rev-vdW-DF2 run on SiO₂(101) (α-cristobalite, 4.9 single silanols/nm²), band of the umbrella of CH3 bonded to N (6 modes per cell) at the reacting site after the step Ge-O-H* + Hf(NMe2)4 → Ge-O-Hf(NMe2)3* + HNMe2 (earlier: GeCl4 binds at O-H and loses Cl as HCl, then H2O replaces the grafted group's Cl with OH, releasing HCl (three times)), 1.6 nm² cell (remark: such values missed their lab check in r2SCAN+rVV10; the product may have lower forms) finished: intensity-weighted average harmonic wavenumber = 1408 1/cm
r²SCAN+rVV10 run on a-InGaZnO₄ (6.9 OH/nm²), band of the bend of OH bonded to Ga and In (the higher in wavenumber of 2 such; one mode per cell) at the reacting site after the step O-H* + O-Si(SiCl3)Cl2* → (O)2Si(SiCl3)Cl* + HCl (earlier: Si2Cl6 binds at O-H and loses Cl as HCl; SiCl3 = trichlorosilyl), 1.2 nm² cell (remark: such values missed their lab check in r2SCAN+rVV10; one small patch, and a learned potential made the glass; the product may have lower forms) finished: band position (harmonic approximation) = 974 1/cm, ν̃_harm with H replaced by ²H = 731 1/cm
r²SCAN+rVV10 run on β-Si₃N₄(0001) covered with NH₂ (6.0 nm⁻²) and NH (6.0 nm⁻²), band of the antisymmetric N-H stretch of hydrogen-bonded NH2 bonded to Si (one mode per cell) at the reacting site after the step Ru(chd)(CO)3 → Ru(chd)(CO)2* + CO (chd = 1,3-cyclohexadiene), 1.5 nm² cell (remark: such values missed their lab check in r2SCAN+rVV10; the product may have lower forms) finished: band position (harmonic approximation) = 3642 1/cm, ν̃_harm with H replaced by ²H = 2688 1/cm